Computed values

Task: estimate the hybrid DFT (HSE06) result for MnPO4 (space group Pnma) (remark: not the ground state).
Answer: calculated energy of the lowest unoccupied state relative to the highest occupied state 1.993 eV and largest local magnetic moment (spin contribution) 3.770 Bohr magnetons

Q: What does DFT (PBEsol) give for Pt substituting for Cu in stannite Cu2HgSnSe4 (space group I-42m) (1 in 8)?
A: The calculated energy of the lowest unoccupied state relative to the highest occupied state is 0.000 eV.

Q: What does DFT (r2SCAN) give for ordered Sn₀.₄₃₇₅Ge₀.₄₃₇₅Si₀.₁₂₅ (space group P3m1)?
A: The calculated energy of the lowest unoccupied state relative to the highest occupied state is 0.000 eV.

Q: What does AM05 give for a Sr_{Ba} center in Ga₄Ru₄Ba₃ (space group I4̄3m) (Sr doping level: 16.7%)?
A: The calculated energy of the lowest unoccupied state relative to the highest occupied state is 0.000 eV.

Task: estimate the hybrid DFT (HSE06) result for a neutral Y_{V} center in VYN₂ (space group P6₃/mmc) (periodic cell with 32 atoms).
Answer: calculated energy of the lowest unoccupied state relative to the highest occupied state 0.000 eV

Q: What does LDA+U give for an Al_{Ti} center in titanium disulfide (space group I4₁/amd) (1-in-8 replacement)?
A: The calculated energy of the lowest unoccupied state relative to the highest occupied state is 0.000 eV.

Q: What does DFT (LDA) give for a neutral V_{Mo} center (next to 3 S and 3 Se) in Mo₃WS₄Se₄ (space group P6̄m2) (periodic cell with 36 atoms)?
A: The calculated energy of the lowest unoccupied state relative to the highest occupied state is 0.000 eV.

Task: estimate the Hartree-Fock result for MoY₃O₆ (space group R3̄).
Answer: calculated energy of the lowest unoccupied state relative to the highest occupied state 11.69 eV

Task: estimate the DFT (r2SCAN) result for a Hg_{Zn} center in SnZnAsSb (space group Cc) (1-in-8 replacement).
Answer: calculated energy of the lowest unoccupied state relative to the highest occupied state 0.000 eV

Q: What does OFR2 give for a Nb_{Cu} center in copper nitride (space group Pm3̄m) (1-in-24 replacement)?
A: The calculated energy of the lowest unoccupied state relative to the highest occupied state is 0.000 eV.

Q: What does hybrid DFT (HSE06) give for a neutral V_{Te} center (site 6 of 7) in Ge₂Sb₄SeTe₇ (space group Pm) (periodic cell with 28 atoms)?
A: The calculated energy of the lowest unoccupied state relative to the highest occupied state is 0.085 eV.

Q: What does DFT (r2SCAN) give for a neutral H interstitial in SnSi11 (space group P31m) (36-atom cell)?
A: The calculated energy of the lowest unoccupied state relative to the highest occupied state is 0.000 eV.

Task: estimate the DFT (PBEsol) result for ordered Ge₀.₇₅Si₀.₂₅ (space group Cmcm).
Answer: calculated energy of the lowest unoccupied state relative to the highest occupied state 0.144 eV

Q: What does MS0 give for ZrIn₃Y₃Te₈ (space group R3̄m)?
A: The calculated energy of the lowest unoccupied state relative to the highest occupied state is 0.000 eV.

Q: What does DD-RSH-CAM give for a Sn_{I} center (site 3 of 4) in PdBaI₄O₁₂ (space group P1) (Sn doping level: 8.33%)?
A: The calculated energy of the lowest unoccupied state relative to the highest occupied state is 2.804 eV, the net magnetic moment of the simulation cell (spin only) is 1 Bohr magnetons and the largest local magnetic moment (spin contribution) is 0.494 Bohr magnetons.

Q: What does rVV10 give for a Nb_{Ge} center in Tl₂GeS₃ (space group P1̄) (1-in-6 replacement)?
A: The calculated energy of the lowest unoccupied state relative to the highest occupied state is 0.338 eV.

Q: What does DFT (LDA) give for a Cl_{As} center in chalcopyrite magnesium germanium arsenide (1-in-16 replacement)?
A: The calculated energy of the lowest unoccupied state relative to the highest occupied state is 0.000 eV.

Task: estimate the hybrid DFT (HSE06) result for a Se_{Cl} center (site 1 of 6) in TcKCl₃ (space group Cc) (1-in-24 replacement).
Answer: calculated energy of the lowest unoccupied state relative to the highest occupied state 1.641 eV, net magnetic moment of the simulation cell (spin only) 1 Bohr magnetons and largest local magnetic moment (spin contribution) 0.463 Bohr magnetons

Task: estimate the HISS result for a neutral v_{Br} center (next to 3 V) in a sheet of CdV₂Br₆ (periodic cell with 27 atoms) (remark: not the ground state).
Answer: calculated energy of the lowest unoccupied state relative to the highest occupied state 1.854 eV, net magnetic moment of the simulation cell (spin only) 19 Bohr magnetons and largest local magnetic moment (spin contribution) 2.849 Bohr magnetons

Q: What does hybrid DFT (HSE06) give for CuFrCl₃ (space group C2/c)?
A: The calculated energy of the lowest unoccupied state relative to the highest occupied state is 2.769 eV and the largest local magnetic moment (spin contribution) is 0.661 Bohr magnetons.

Q: What does DFT (LDA) give for a neutral V_{Sn} center in SnSi₃C₂Ge₂ (space group C2) (periodic cell with 32 atoms)?
A: The calculated energy of the lowest unoccupied state relative to the highest occupied state is 0.000 eV.

Q: What does hybrid DFT (HSE06) give for an In_{Hg} center in SnHgK₂Se₄ (space group I4̄2m) (1-in-4 replacement) (remark: doubtful: a missing or small moment may come from starting with too little spin, or none)?
A: The calculated energy of the lowest unoccupied state relative to the highest occupied state is 0.000 eV.

Task: estimate the hybrid DFT (HSE06) result for Co substituting for Ca in orthorhombic CaTiO3 (space group Pnma) (1 in 8).
Answer: calculated energy of the lowest unoccupied state relative to the highest occupied state 3.356 eV, net magnetic moment of the simulation cell (spin only) 3 Bohr magnetons and largest local magnetic moment (spin contribution) 2.665 Bohr magnetons

Q: What does r2SCAN+D3(BJ) give for a Sb_{Sn} center in SnZrS₂Se₂ (space group C2/m) (1-in-6 replacement)?
A: The calculated energy of the lowest unoccupied state relative to the highest occupied state is 0.000 eV.

Q: What does hybrid DFT (HSE06) give for a P_{S} center (next to 1 Ag, 1 Ga and 2 Zn) in GaZnAgS₃ (space group Cm) (1-in-18 replacement)?
A: The calculated energy of the lowest unoccupied state relative to the highest occupied state is 0.000 eV.

Q: What does vdW-DF-cx give for α-PbO2 (space group Pbcn)?
A: The calculated energy of the lowest unoccupied state relative to the highest occupied state is 0.000 eV.

Task: estimate the MS-B86bl result for Tl substituting for Cd in CdHg2Te3 (space group Cc) (1 in 6).
Answer: calculated energy of the lowest unoccupied state relative to the highest occupied state 0.000 eV

Task: estimate the N12 result for a W_{Nb} center (site 3 of 4) in ordered Ta₀.₃₇₅Nb₀.₆₂₅P (space group Amm2) (1-in-10 replacement).
Answer: calculated energy of the lowest unoccupied state relative to the highest occupied state 0.000 eV

Task: estimate the DFT (LDA) result for Hg substituting for Ag in AgGa3As2Se2 (space group P-4m2) (1 in 4).
Answer: calculated energy of the lowest unoccupied state relative to the highest occupied state 0.000 eV

Q: What does DD-RSH-CAM give for a Be_{Al} center in double perovskite strontium aluminum niobate (1-in-4 replacement)?
A: The calculated energy of the lowest unoccupied state relative to the highest occupied state is 0.000 eV and the largest local magnetic moment (spin contribution) is 0.083 Bohr magnetons.

Q: What does DFT (PBEsol) give for a neutral V_{O} center in CoTlB₂O₆ (space group R3̄) (periodic cell with 30 atoms) (remark: doubtful: the moment doesn't fit the electron count, so bands are partly filled on this k-mesh)?
A: The calculated energy of the lowest unoccupied state relative to the highest occupied state is 0.000 eV.

Q: What does hybrid DFT (HSE06) give for a Hg_{Cd} center in half-Heusler CdNaAs (Hg doping level: 6.25%)?
A: The calculated energy of the lowest unoccupied state relative to the highest occupied state is 0.112 eV.